DFT results

Q: What does CHGNet 0.3.0 (machine-learned potential) give for Ca3In [Fm-3m] (+1.5% biaxial strain in the (111) plane)?
A: The energy relative to the unstrained cell is 2.054 meV/atom and the mean in-plane stress, positive in tension is 0.617 GPa.